First-principles data

Formula; System; Method; Effective coordination number of Zn; Mean bond length at Zn sites [Å]; Effective coordination number of Cd; Mean bond length at Cd sites [Å]; Effective coordination number of S; Mean bond length at S sites [Å]
wurtzite ZnS doped with 33.3% Cd on the cation sites; stress-free, Zn32Cd16S48 SQS supercell, one configuration; r2SCAN+rVV10; 4.0; 2.339; 4.0; 2.512; 3.9; 2.382